Computed values

Calculations on the (010) surface of PtNiGe2 in P21/c (5.9 Å film) with DFT-PBE yield an E_vac − E_F of 4.73 eV.
Calculations on a neutral silicon-site vacancy (site 1 of 2) in HfZrSi2O8 in I-4m2 (36-atom cell) with DFT-PBEsol yield an average outward relaxation of the first-neighbor shell around the defect of 0.045 Å and a maximum host-atom displacement of 0.086 Å.
With DFT-PBEsol, we obtain for LaY2H6F3 in R-3m (remark: doubtful) an orientationally averaged effective hole mass (harmonic average) of 0.196 m_0.
Calculations on indium aluminum nitride (In3AlN4) in Pm with DFT (LDA) yield an average volume per atom of 13.9 Å3/atom.
Calculations on the (110) surface of sinoite (disilicon dinitride oxide) (9.4 Å film) with SevenNet-0 (machine-learned potential) yield a surface energy of 1.83 J/m².
Calculations on platinum palladium germanide (PtPdGe2) in Pmn21 with DFT-PBEsol yield an a-axis length of 3.652 Å, a lattice constant b of 5.715 Å and a lattice parameter c of 6.135 Å.
Calculations on the (001) surface of CoWP in Pnma (10.1 Å film) with DFT-PBE yield a mean nearest-neighbour (NN) spacing of 2.259 Å, a vertical distance between the film's topmost and bottommost nuclei of 8.856 Å and a shortest interatomic distance of 2.164 Å.
Calculations on scandium magnesium carbide (Sc3MgC) in Pm-3m with SevenNet-l3i5 (machine-learned potential) yield a bulk elastic modulus of 89 GPa.
Calculations on a sheet of copper(I) sulfate (Cu2SO4) in Fddd (1 layer) with PET-OMat-S+D3(BJ) (machine-learned potential) yield a cleavage energy of 0.61 J/m².
Experimentally, Na (Im-3m) has a mean surface energy of 0.28 J/m². Calculations on the (001) surface of sodium (Na) in Pm-3n (14.1 Å film) with PW91 (remark: doubtful: it includes the strain energy of another functional's geometry) yield a surface energy of 0.21 J/m².
Calculations on a neutral platinum-site vacancy in A15 Cr3Pt (32-atom cell) with DFT-PBEsol yield a DOS within ~0.4 eV of E_F of 1.278 states/eV per atom, a spin polarization near the Fermi level of 0.43 % and a maximum spin magnetic moment on a single atom of 0.216 μB.
Calculations on Si substituting for P in Ga4N3P in P3m1 (1 in 4) with DFT-PBE (remark: doubtful) yield a DOS within ~0.4 eV of E_F of 0.078 states/eV per atom.
Calculations on a substitutional aluminum impurity at the silicon site (site 4 of 5) in GeSi5N8 in Pm (1 in 10) with DFT-PBEsol yield a substitution energy E_sub of 1.68 eV.
With PET-OMat-S (machine-learned potential), we obtain for In substituting for Si (site 2 of 2) in Ba2AgSi3 in Fddd (1 in 12) a substitution energy E_sub of 0.51 eV.
Calculations on the neutral tellurium self-interstitial in GeBi2Sb2Te7 in P-3m1 (36-atom cell, from the pure elements) with PET-OMat-S (machine-learned potential) (remark: doubtful: it includes the strain energy of another functional's geometry) yield a formation energy E_f of 1.70 eV.
Calculations on a substitutional silicon impurity at the carbon site in Ge7C in P-43m (1 in 4) with GFN1-xTB (tight binding) yield a DOS within ~0.4 eV of E_F of 0.075 states/eV per atom.